The gallium–sulfur complex (GaAs–SAs) in gallium arsenide (GaAs) (charge 0, spin 1/2, about C1 symmetry, nucleus: As with 4 Ga at 2.45 to 2.51 Å, 3.95 Å from the atom with the most spin) was studied in PBEsol on HSE06 geometries (remark: sensitive to the k-mesh; the sign means little, as η is near 1), where its eQV_zz/h at the ⁷⁵As nucleus equals -13.1 MHz.
Within r2SCAN on HSE06 geometries, the arsenic–arsenic complex (AsGe–AsGe) in argutite (GeO2) (charge +1, spin 1/2, about C2v symmetry, nucleus: As with 6 O at 1.81 to 1.87 Å, part of the defect, 2.95 Å from the atom with the most spin) (remark: this charge is never the stable one) is found to have an eQV_zz/h at the ⁷⁵As nucleus of 37.5 MHz and a ∫(ρ↑ − ρ↓) dV over the atom's Voronoi cell of 0.021 electrons.
The arsenic–magnesium complex (AsSi–MgSi) in 4H-SiC in P63mc (4H polytype, charge 0, spin 1/2, on the quasi-cubic site of Si and the quasi-cubic site of Si, about C1 symmetry, nucleus: As with 4 C at 1.86 to 1.93 Å, part of the defect, 5.01 Å from the atom with the most spin) was studied in DD-PBE0 on HSE06 geometries, where its eQV_zz/h at the ⁷⁵As nucleus equals -39.7 MHz and its ∫(ρ↑ − ρ↓) dV over the atom's Voronoi cell equals 0.002 electrons.